Formula & Space group & Functional & Result \\
\hline
Al3Lu2Re & No. 194 & r2SCAN meta-GGA & crystal density 9.20 g/cc; ΔE vs. competing phases -28 meV per atom; atomisation energy per atom 4.99 eV atom⁻¹; density of states at the Fermi level 0.48 per eV per atom \\
O8PbSrW2 & No. 82 & r²SCAN+rVV10 & crystal density 7.49 g/cc; ΔE vs. competing phases 0 meV per atom; atomisation energy per atom 6.24 eV atom⁻¹ \\
In3Ir2La3Ru & No. 189 & r2SCAN meta-GGA & crystal density 9.91 g/cc; atomisation energy per atom 5.05 eV atom⁻¹; density of states at the Fermi level 0.814 per eV per atom \\
LiMg14MoNi4O20 & No. 11 & r²SCAN+U & crystal density 4.43 g/cc; ΔE vs. competing phases 15 meV per atom \\